DFT results

We ran TASK on a Si dangling bond (backed by two N and one O) with P in place of the Si near the interface of Si4O5N2 on Si(001) (4.1 Å into the amorphous Si4O5N2 from interface 1) (remark: one site in one model; shallow levels aren't counted; includes a wider rearrangement of the stack) and found that its q for all EF within the Si band gap is 0.00 e.

When an O vacancy near the interface of ZrO2/SiO2 on Si(001) (Si-coordinated site (CN = 2) in a-SiO2, d = 0.1 Å from interface 1, upper Si(001) face in contact with SiO2) is calculated with DFT-HSE06 (remark: one site in one model; shallow levels aren't counted), the q for all EF within the Si band gap is 0.00 e.

When a Si dangling bond (backed by two Si and one O) near the interface of La-doped HfO2/SiO2 on Si(001) (0.4 Å into the Si from interface 4, the lower (001) face of Si against SiO2) is calculated with DFT-r2SCAN (remark: one site in one model; shallow levels aren't counted), the q for all EF within the Si band gap is 0.00 e.

We ran DFT-HSE06 on a Si dangling bond (backed by three Si) with added OH near the interface of Al2O3 on Si(001) (interface 1 (Al2O3 on the upper Si(001) face), 0.9 Å into the Si) (remark: one site in one model; shallow levels aren't counted; a lower structure may be missing; the passivant also bonds to other atoms) and found that its q for all EF within the Si band gap is 0.00 e.

We ran DFT-r2SCAN on a trivalent silicon defect bonded to three oxygen atoms near the SiO2/Si(111) interface in model 2 (in the amorphous SiO2, 1.2 Å away from interface 1) (remark: one site in one model; shallow levels aren't counted) and found that its q for all EF within the Si band gap is 0.00 e.

When an O vacancy near the interface of Hf0.5Zr0.5O2/SiO2 on Si(001) (Si-coordinated site (CN = 2) in a-SiO2, d = 2.2 Å from interface 1, upper Si(001) face in contact with SiO2) is calculated with DFT-HSE06 (remark: one site in one model; shallow levels aren't counted), the q for all EF within the Si band gap is 0.00 e.

When a Si dangling bond (backed by two N and one O) with added OH near the interface of Si2N2O on Si(001) (in the amorphous Si2N2O, 3.5 Å away from interface 1) is calculated with HISS (remark: one site in one model; shallow levels aren't counted; a lower structure may be missing), the q for all EF within the Si band gap is 0.00 e.

When a Si dangling bond (backed by two Si and one O) with added F near the interface of HfO2 on Si(001) (0.5 Å into the Si from interface 1, the upper (001) face of Si against HfO2) is calculated with DFT-HSE06 (remark: one site in one model; shallow levels aren't counted; a lower structure may be missing), the q for all EF within the Si band gap is 0.00 e.

We ran DFT-r2SCAN on an N DB with two Si back bonds near the Si3N4/(001) Si interface (0.7 Å from interface 1 on the Si side) (remark: one site in one model; shallow levels aren't counted) and found that its q for all EF within the Si band gap is -1 e.